Simulation summary

At the LAK on r2SCAN+rVV10 geometries level, 2H-WS2 (P63/mmc) with Fe on 4.17% of the W sites (7.7×10²⁰ cm⁻³) (bulk layered crystal, periodic array of neutral dopants, at the undoped r2SCAN+rVV10 lattice, site symmetry -6m2, no spin-orbit coupling) (remark: not checked against measurements; another form is close in energy, and other methods may prefer it; the valence band edge is ill-defined) shows a calculated mean energy of the second-lowest majority-spin in-gap impurity band relative to the VBM of 0.69 eV, a calculated bottom of the second-lowest majority-spin impurity band in the gap above the valence band edge of 0.59 eV, a calculated top of the second-lowest in-gap impurity band (majority spin) vs. VBM of 0.74 eV, an occupation of the second-lowest majority-spin in-gap impurity band of 0.0 %, a Fe weight of the second-lowest majority-spin in-gap impurity band of 5 % and a contribution of the neighbors of Fe to the second-lowest majority-spin impurity band in the gap of 13 %.
According to r2SCAN, BAs (F-43m) with O on 1.56% of the As sites (5.7×10²⁰ cm⁻³) (periodic array of neutral dopants, at the undoped r2SCAN lattice, site symmetry mm2, no spin-orbit coupling) (remark: not checked against measurements; another form is close in energy, and other methods may prefer it) has a calculated mean energy of the second-lowest majority-spin in-gap impurity band relative to the VBM of 0.66 eV, a calculated bottom of the second-lowest majority-spin impurity band in the gap above the valence band edge of 0.51 eV, a calculated top of the second-lowest in-gap impurity band (majority spin) vs. VBM of 0.83 eV, an occupation of the second-lowest majority-spin in-gap impurity band of 0.0 %, an O weight of the second-lowest majority-spin in-gap impurity band of 4 % and a contribution of the neighbors of O to the second-lowest majority-spin impurity band in the gap of 50 %.
At the LAK on r2SCAN geometries level, 1.3×10²¹ cm⁻³ Mn-doped SiC (polytype 4H, P63mc, Si-site dopant fraction 2.78%) (periodic supercell, dopant charge state q = 0, k site next to 4 C, undoped r2SCAN cell parameters, site point group 3m, SOC not included) (remark: not checked against measurements; another form is close in energy, and other methods may prefer it) shows a calculated mean energy of the second-lowest majority-spin in-gap impurity band relative to the VBM of 1.65 eV, a calculated bottom of the second-lowest majority-spin impurity band in the gap above the valence band edge of 1.29 eV, a calculated top of the second-lowest in-gap impurity band (majority spin) vs. VBM of 1.80 eV, an occupation of the second-lowest majority-spin in-gap impurity band of 9 %, a Mn weight of the second-lowest majority-spin in-gap impurity band of 49 % and a contribution of the neighbors of Mn to the second-lowest majority-spin impurity band in the gap of 26 %.
At the LAK on r2SCAN geometries level, 1.3×10²¹ cm⁻³ Cd-doped SiC (polytype 4H, P63mc, C-site dopant fraction 2.78%) (r2SCAN cell dimensions of the dopant-free crystal, periodic neutral dopants, h site 4-fold coordinated by Si, local point group 3m, spin-orbit effects excluded) (remark: not checked against measurements; another form is close in energy, and other methods may prefer it) shows a calculated mean energy of the second-lowest majority-spin in-gap impurity band relative to the VBM of 2.08 eV, a calculated bottom of the second-lowest majority-spin impurity band in the gap above the valence band edge of 1.80 eV, a calculated top of the second-lowest in-gap impurity band (majority spin) vs. VBM of 2.73 eV, an occupation of the second-lowest majority-spin in-gap impurity band of 81 %, a Cd weight of the second-lowest majority-spin in-gap impurity band of 30 % and a contribution of the neighbors of Cd to the second-lowest majority-spin impurity band in the gap of 30 %.